Simulation summary

Q: What does r²SCAN+rVV10 give for Sc5Co2In4 in Pbam?
A: The maximum local magnetic moment is 1.01 μB, the μ_0M_s is 0.00 T, the abs(P(EF)) is 0.00 % and the lowest energy among non-FM spin configurations, referenced to FM is -10 meV per magnetic atom.